PET-OMAD-S (machine-learned potential) gives rhombohedral V3Mo3Sb2 (space group R32, rhombohedral) a lowest ω_opt(Γ) (< 0 if imaginary) of 121.9 cm-1.
MACE-MPA-0 (machine-learned potential) gives TaNbN (space group P-3m1) (remark: without LO-TO splitting) a highest phonon wavenumber at q = 0 (without LO–TO splitting) of 569 cm-1.
vdW-DF-cx gives orthorhombic Ca3Zn11 (space group Immm, orthorhombic) a mean atomic volume of 17.8 A^3/atom.
DFT-r2SCAN gives orthorhombic Sb4Se3Te3 (001) (space group Immm, orthorhombic) (10.8 Å film) (remark: doubtful) an electronic density of states near the Fermi level (within about 0.2 eV) of 0.394 states/eV per atom.
r²SCAN+SOC gives the (11-20) surface of BaIrIn2 (space group R3m) (9.3 Å film) a workfunction of 3.24 eV.
DFT-r2SCAN gives monoclinic Hf2Mo3Si4 (100) (space group P2_1/c, monoclinic) (12.5 Å film) an average nearest-neighbor distance ⟨d_NN⟩ of 2.516 angstrom, a slab thickness d between the centres of the outermost atoms of 11.55 angstrom and a shortest interatomic distance of 2.429 angstrom.
rVV10 predicts that a sheet of Hf2VS4Se2 (space group C2/m) (1 layer) has a workfunction of 5.91 eV.
DFT-HSE06 gives a (0001) film of CaAu3Zn3 (about 10 Å thick (on the ordered crystal's own axes), with Sr for the outermost Ca) an electronic density of states near the Fermi level (within about 0.2 eV) of 0.296 states/eV per atom.
DFT-HSE06 gives rhombohedral Sc4Y4As4Bi3Sb (space group R3m, rhombohedral) a mean atomic volume of 25.4 A^3/atom.
DFT-r2SCAN predicts that Mn substituting for Fe in D019 Fe3Ge (space group P63/mmc) (1 in 18) has an electronic density of states near the Fermi level (within about 0.4 eV) of 0.544 states/eV per atom, a spin polarisation near the Fermi level of -19.70 %, a M_tot per cell of 42.71 μB and a maximum atom-resolved spin moment of 2.773 μB.
DFT-r2SCAN predicts that a neutral missing Sc atom (VSc) (site 2 of 2) in tetragonal Sc4TiN5 (space group I4/mmm, tetragonal) (50-atom cell, from the pure elements) has a formation energy E_f of 5.79 eV.
DFT-r2SCAN predicts that a Cu-for-Pd substitution (CuPd) in tetragonal TiPd (space group P4/mmm, tetragonal) (1 in 16) has an electronic density of states near the Fermi level (within about 0.4 eV) of 1.124 states/eV per atom.
DFT-r2SCAN predicts that a C-for-N substitution (CN) (next to 1 Al) in trigonal Ga2AlNAs2 (space group P3m1, trigonal) (25% C) has an electronic density of states near the Fermi level (within about 0.4 eV) of 0.158 states/eV per atom.
DFT-r2SCAN gives Li substituting for Pb in PbBiO2F (space group P21/m) (1 in 6) (remark: doubtful: it includes the strain energy of another functional's geometry) a substitutional energy of 0.23 eV.
SG4 gives Cl substituting for C in Ti3CN2 (space group P21/m) (1 in 4) (remark: doubtful: it includes the strain energy of another functional's geometry) a substitutional energy of 1.96 eV.
DFT-r2SCAN predicts that a Ga-for-In substitution (GaIn) in tetragonal AgCd2InSe4 (space group I-42m, tetragonal) (1 in 4) has a calculated width of the largest electronic gap close to E_F of 0.717 eV and a calculated energy of the lowest unoccupied state relative to the highest occupied state of 0.717 eV.
PET-OMat-S (machine-learned potential) gives a (110)-oriented surface of schreibersite (Fe2NiP) (12.5 Å film) a surface energy γ of 1.54 J/m2.
PET-MAD-S 1.6 (machine-learned potential) predicts that trigonal CsKZn2As2 (11-20) (space group P-3m1, trigonal) (4.2 Å film) has a surface energy γ of 0.41 J/m2.
DFT-HSE06 predicts that tetragonal Zr2TiGa2 (101) (space group P4/mbm, tetragonal) (5.0 Å film) (remark: doubtful) has a workfunction of 3.89 eV.
PET-OMat-S (machine-learned potential) gives monoclinic InScTl2Se4 (space group P2/m, monoclinic) a mean atomic volume of 27.5 A^3/atom.
DFT-HSE06 predicts that tetragonal Al6As5Sb (space group P-4m2, tetragonal) has a calculated width of the largest electronic gap close to E_F of 1.725 eV and a calculated energy of the lowest unoccupied state relative to the highest occupied state of 1.725 eV.
DFT-PBEsol gives rhombohedral Ba2PtCuZn6 (space group R-3m, rhombohedral) (remark: without LO-TO splitting) a highest phonon wavenumber at q = 0 (without LO–TO splitting) of 272 cm-1.
PET-MAD-S 1.6 (machine-learned potential) predicts that monoclinic SrLa3Ag2Zn2 (space group Cm, monoclinic) has a Debye temperature Θ_D from the average sound velocity of 154.9 K.
r²SCAN+D3(BJ)-ATM gives a 2D sheet of triclinic PdSe6I2 (space group P-1, triclinic) (3 layers) an effective mass of electrons of 2.36 m_0.
PBEsol+DMFT predicts that tetragonal LaCoGe3 (100) (space group I4mm, tetragonal) (6.5 Å film) has a maximum PM-phase persistent d-shell moment of 0.240 μB, a maximum instantaneous local moment of a d shell of 1.416 μB and a QP mass enhancement of 1.237.
DFT-HSE06 gives the (110) surface of Ta2WC3 (space group I4/mmm) (8.8 Å film) an electronic density of states near the Fermi level (within about 0.2 eV) of 0.356 states/eV per atom.
TASK predicts that a Ti-for-Y substitution (TiY) (9-fold site) in monoclinic Y2I3 (space group C2/m, monoclinic) (1 in 12) has a M_tot per cell of 1 μB and a maximum atom-resolved spin moment of 1.727 μB.
DFT-PBEsol predicts that an As-for-S substitution (AsS) (next to 2 Ca and 4 Sn) in orthorhombic CaSn3S4 (space group Cmmm, orthorhombic) (1 in 16) has a substitutional energy of 1.43 eV.
DFT-PBEsol gives triclinic Cu4Ge2SeS5 (space group P1, triclinic) an alloy formation enthalpy from the Cc parent compounds Cu2GeSe3 and Cu2GeS3 of 7.350 meV per atom.
DFT-PBEsol gives tetragonal Nb5MoSn2 (space group P-4m2, tetragonal) an electronic density of states near the Fermi level (within about 0.4 eV) of 1.019 states/eV per atom.
TASK predicts that TcCl3 (space group C2/m) has an electronic density of states near the Fermi level (within about 0.2 eV) of 0.857 states/eV per atom.
DFT-PBEsol gives cubic LaCrF6 (001) (space group Fm-3m, cubic) (12.6 Å film) a surface energy γ of 0.53 J/m2.